Calculated properties

Formula & Symmetry & System & Theory & Magnetic moment per atom [μB/atom] \\
\hline
Zr-Fe-Ir compound Zr₂FeIr & P4/mmm & spin-parallel state & rev-vdW-DF2+SOC & 0.18 \\